DFT results

formula	space group	system	method	remark	result
NbMoS4	#187	In_Nb, 1 out of 4	r2SCAN	-	density of states within about 0.4 eV of the Fermi level 0.224 states/eV per atom
rock-salt HfN	Fm-3m	C substituting for N, 1 in 16	optB88-vdW	-	density of states within about 0.4 eV of the Fermi level 0.294 states/eV per atom
antifluorite Ir2P	-	-	optB88-vdW	-	density of states within about 0.4 eV of the Fermi level 0.341 states/eV per atom
SnGeSi	P3m1	-	PBEsol	-	density of states within about 0.4 eV of the Fermi level 0.073 states/eV per atom
face-centered cubic Pd	-	-	LDA	doubtful	density of states within about 0.4 eV of the Fermi level 1.581 states/eV per atom
In2CO	#160	P_O, 1 out of 7	PBE+D4	-	density of states within about 0.4 eV of the Fermi level 0.176 states/eV per atom
Li2AuGa	F-43m	Cd substituting for Li (next to 4 Ga and 4 Li), 1 in 16	r2SCAN	-	density of states within about 0.4 eV of the Fermi level 0.284 states/eV per atom
Sr2ZrRuO6	#87	-	r2SCAN	-	density of states within about 0.4 eV of the Fermi level 0.231 states/eV per atom; spin polarisation near the Fermi level -99.22 %; largest spin moment on one atom 1.459 μB
ThNiIn	P-62m	Pt substituting for Ni (next to 3 In and 6 Th), 11.1% Pt	r2SCAN	-	density of states within about 0.4 eV of the Fermi level 0.551 states/eV per atom
Ga6N3P2As	#156	-	r2SCAN	-	density of states within about 0.4 eV of the Fermi level 0.056 states/eV per atom
Fe2CoPt2Ni3	#12	Zn_Fe (site 1 of 2), 25% Zn doping	AM05	-	density of states within about 0.4 eV of the Fermi level 0.976 states/eV per atom; spin polarisation near the Fermi level -50.98 %; net spin moment of the cell 16.83 μB; largest spin moment on one atom 2.914 μB
pyrite-type SiAs2	-	neutral V_Si, 24-atom supercell	r2SCAN	-	density of states within about 0.4 eV of the Fermi level 0.341 states/eV per atom
PdSe2	Pa-3	Rh substituting for Pd, 1 in 8	PBEsol	-	density of states within about 0.4 eV of the Fermi level 0.562 states/eV per atom
ZrTiTe2P	-	sheet	r2SCAN	-	density of states within about 0.4 eV of the Fermi level 0.381 states/eV per atom
Ba2LaCu2TlO7	#25	-	PBE	-	density of states within about 0.4 eV of the Fermi level 0.160 states/eV per atom
Pd2Te2SeS	Pm	P substituting for Se, 1 in 4	rev-vdW-DF2	-	density of states within about 0.4 eV of the Fermi level 0.416 states/eV per atom
PbGeSi4	#156	neutral V_Si (site 2 of 4), 24-atom supercell	PBE	-	density of states within about 0.4 eV of the Fermi level 0.254 states/eV per atom
GeSb2Te4	#166	neutral V_Ge, 28-atom supercell	optB88-vdW	-	density of states within about 0.4 eV of the Fermi level 0.462 states/eV per atom
Fe2Ni2B3	C2/c	-	TPSS	doubtful: the average over energy may be far from the value at the Fermi level itself, and can even change the other way	density of states within about 0.4 eV of the Fermi level 0.669 states/eV per atom
Sc2CN	#123	-	PBEsol	-	density of states within about 0.4 eV of the Fermi level 0.427 states/eV per atom; highest zone-centre vibration of the computed cell 517.4 cm⁻¹; energy of mixing from ScN and ScC in the Fm-3m structure 33.6 meV/atom
NiAg	R-3m	Pt substituting for Ag, 1 in 16	PBE	doubtful	density of states within about 0.4 eV of the Fermi level 1.085 states/eV per atom; spin polarisation near the Fermi level -42.99 %; net spin moment of the cell 5.619 μB
LiGdAg2	#123	-	LAK	-	density of states within about 0.4 eV of the Fermi level 0.483 states/eV per atom; spin polarisation near the Fermi level 23.16 %; largest spin moment on one atom 7.069 μB
TiNiSi2	#123	Pd_Ni, 12.5% Pd doping	PBE	-	density of states within about 0.4 eV of the Fermi level 0.493 states/eV per atom
Ag3Au2InSn2	#6	Pd_Ag (12-fold site), 8.33% Pd doping	PBEsol	doubtful	density of states within about 0.4 eV of the Fermi level 0.322 states/eV per atom
CoNiSi4	R-3m	-	PBE	-	density of states within about 0.4 eV of the Fermi level 0.203 states/eV per atom
ordered AgAsS1.5TeSe0.5	#8	-	r2SCAN	-	density of states within about 0.4 eV of the Fermi level 0.300 states/eV per atom
TiB	Pnma	neutral O interstitial, 32-atom cell	r2SCAN	-	density of states within about 0.4 eV of the Fermi level 0.447 states/eV per atom
Nb4CP3	#156	neutral V_C (site 2 of 2), 48-atom supercell	r²SCAN+rVV10	-	density of states within about 0.4 eV of the Fermi level 0.504 states/eV per atom
Ga2AlBi3	#156	-	PBEsol	doubtful	density of states within about 0.4 eV of the Fermi level 0.111 states/eV per atom
Hf2Nb3WN6	P3m1	neutral W vacancy, 48-atom cell	r²SCAN+D3(BJ)	-	density of states within about 0.4 eV of the Fermi level 0.300 states/eV per atom
In4Te3	R-3m	neutral In vacancy (next to 3 In and 3 Te), 28-atom cell	PBEsol	-	density of states within about 0.4 eV of the Fermi level 0.421 states/eV per atom
ZrTa5C6	#164	-	optB88-vdW	-	density of states within about 0.4 eV of the Fermi level 0.304 states/eV per atom